mBEEF gives Sn5Ge7 [P3m1] a computed gap between the highest occupied and lowest unoccupied levels of 0.000 eV.

HSE06 predicts that Nb2AsP [Pc] (remark: doubtful) has a computed gap between the highest occupied and lowest unoccupied levels of 0.312 eV.